[r²SCAN+U] Cs2LiCeF6 (Fm-3m): magnetisation = 0.065 T
[r²SCAN+rVV10] rhombohedral MgZnSe₂ (R3m): electron density of states mass = 0.16 m_e, effective density of conduction states at 300 K = 1.6e+18 per cm³, distance to the next conduction band = 1.95 eV, hole mass = 0.86 m_e, hole density of states mass = 2.2 m_e, effective density of valence states at 300 K = 8e+19 per cm³